* ordered Ga1.5Al0.5PN (Pmm2): PET-OMat-S (machine-learned potential) formation energy per atom -0.38 eV per atom